{"formula": "YSc2CuAl3Ge2", "sg": "Amm2, no. 38", "case": "(1 1 0) surface plane, 7.6 Å thick film", "xc": "PBEsol", "WF [eV]": 3.69}
{"formula": "TaRh3", "sg": "P6_3/mmc, no. 194", "case": "(10-10) surface plane, 9.5 Å thick film", "xc": "PBEsol", "remark": "doubtful", "density of states within about 0.2 eV of the Fermi energy [states/eV per atom]": 0.797}
{"formula": "Nb3As2P", "sg": "Imm2, no. 44", "xc": "PBEsol", "density of states within about 0.4 eV of the Fermi energy [states/eV per atom]": 0.275, "Voigt–Reuss–Hill shear modulus [GPa]": 103.4, "modulus of elasticity (Hill average) [GPa]": 261.5, "VRH Poisson's ratio": 0.265, "polycrystalline longitudinal sound velocity [km s⁻¹]": 6.495, "polycrystalline transverse sound velocity [km s⁻¹]": 3.674}
{"formula": "YInGaN3", "sg": "P2_1, no. 4", "case": "(1 0 0) surface plane, 10.6 Å thick film", "xc": "LDA", "valence band maximum below the vacuum level [eV]": 5.99}